Simulation summary

revTPSS run on TaZrBa2O6 (Fm-3m, No. 225) (remark: doubtful: it includes the strain energy of another functional's geometry) finished: excess enthalpy over a mechanical mixture of Pm-3m BaZrO3 and Pm-3m BaTaO3 = -6.068 meV/atom